{"compound": "Ag₂BeSnSe₄", "space_group": "I4̄2m", "system": "missing Be atom", "method": "r2SCAN+rVV10 with HSE06 band edges", "E(0/-) - E_VBM [eV]": 0.13, "E_CBM - E(0/-) [eV]": 0.59, "E(-/2-) - E_VBM [eV]": 0.47, "E_CBM - E(-/2-) [eV]": 0.25}
{"compound": "Mg2SiO4", "space_group": "Fd-3m", "system": "interstitial O", "method": "DFT-HSE06", "remark": "further charges may be stable", "E(+/0) - E_VBM [eV]": 0.86, "E_CBM - E(+/0) [eV]": 6.13, "E(0/2-) - E_VBM [eV]": 4.72, "E_CBM - E(0/2-) [eV]": 2.26}
{"compound": "baddeleyite-type HfO₂", "system": "complex formed by a S dopant on an O site and a W dopant on a Hf site", "method": "PBE0", "remark": "some electrons of S_O–W_Hf(-3) may be the host's own; some electrons of W_Hf(-3) may be the host's own; a level of S_O–W_Hf may be missing", "association energy for S_O⁰ + W_Hf³⁻ ⇌ (S_O-W_Hf)³⁻ (positive means attraction) [eV]": 1.40}
{"compound": "ZnGe₀.₃₇₅Si₀.₆₂₅N₂", "space_group": "Pna2₁", "system": "statistically disordered mixed crystal", "method": "DFT-HSE06", "calculated band gap including spin-orbit coupling [eV]": 4.32, "calculated bowing parameter b of the energy gap [eV]": 0.55}
{"compound": "Mn₂B₃", "space_group": "Cmcm", "system": "(131) slab, outermost layer B, subsurface B and MnB", "method": "DFT-r2SCAN", "outward relaxation of surface B atoms relative to the slab center [Å]": -0.10}
{"compound": "CsNaTe", "space_group": "P4/nmm", "system": "F dopant on a Te site", "method": "r2SCAN+rVV10 with HSE06 band edges", "E(+/0) - E_VBM [eV]": 2.10, "E_CBM - E(+/0) [eV]": 0.80}
{"compound": "ordered ZnTe₀.₂Se₀.₈", "space_group": "I4̄m2", "system": "(001) slab, outermost layer a half layer of Zn, subsurface Se, Zn, Se, Zn, Se, Zn and Se, from the bulk band edges", "method": "DFT-HSE06", "ionization potential [eV]": 5.66}
{"compound": "LaMg₂", "space_group": "P6₃/mmc", "system": "(0001) slab, outermost layer a half layer of Mg, subsurface La", "method": "DFT-r2SCAN", "outward relaxation of surface Mg atoms relative to the slab center [Å]": -0.22}
{"compound": "AgRh₀.₂₆₇Ga₀.₇₃₃O₂", "space_group": "R3̄m", "system": "statistically disordered mixed crystal", "method": "DFT-r2SCAN", "mean nearest-neighbor Ga–O bond distance [Å]": 2.00, "mean nearest-neighbor Rh–O bond distance [Å]": 2.04}
{"compound": "MgZn₂Se₃", "space_group": "Cc", "system": "missing Zn atom, Wyckoff 4a (0.0, 0.25, 0.5), at the chemical potential limit that most favors the defect", "method": "r2SCAN with HSE06 band edges", "defect formation energy at mid-gap [eV]": 1.42}
{"compound": "La₃CuSiSe₇", "space_group": "P6₃", "system": "Al dopant on a Si site, at the chemical potential limit most favorable to the defect", "method": "r2SCAN+rVV10 with HSE06 band edges", "energy of formation for net charge +1 with the electron chemical potential at the VBM [eV]": 0.89, "energy of formation for net charge 0 with the electron chemical potential at the VBM [eV]": 0.53, "energy of formation for net charge -1 with the electron chemical potential at the VBM [eV]": 0.59}
{"compound": "NbFe₄Ru", "space_group": "F4̄3m", "system": "(100) slab, outermost layer a half layer of Ru, subsurface 2 Fe", "method": "DFT-r2SCAN", "direction-averaged surface stress (tensile positive) [N/m]": 1.5}
{"compound": "Cu1.25Au0.75O", "space_group": "Pn-3m", "system": "random alloy", "method": "DFT-r2SCAN", "ΔH_mix [meV per atom]": -7.4, "regular-solution coefficient of the mixing energy [eV per shared site]": -0.047, "theoretical density [g/cm³]": 9.28, "excess volume relative to Vegard's law [%]": 0.3}
{"compound": "PaP2", "space_group": "P4/nmm", "system": "(100) surface, ending in half a plane of PaP2 over PaP2", "method": "DFT-r2SCAN", "outward relaxation of surface Pa atoms relative to the slab center [Å]": -0.40}
{"compound": "Ca₂Ir₅B₄", "space_group": "Fmmm", "system": "(001) slab, outermost layer 2 B, subsurface Ca and, on the other side, outermost layer 3 Ir, subsurface 2 B", "method": "DFT-r2SCAN", "avg. surface energy γs [J/m^2]": 2.49, "tensile surface stress averaged over both faces and all in-plane directions [N/m]": 1.8}
{"compound": "Ba₂SnS₄", "space_group": "Ama2", "system": "(100) slab, outermost layer a half layer of Ba, subsurface S, from the bulk band edges", "method": "r2SCAN+rVV10", "EA [eV]": 1.99}